According to r²SCAN+rVV10, AlMg2CuSe4 (I-4) has a G-modulus of 22 GPa and a tensile modulus of 59 GPa.
According to DFT (r2SCAN), the (1 0 1) facet of Zr5Ge4 (P4_12_12) has a surface energy γ of 1.66 J m-2.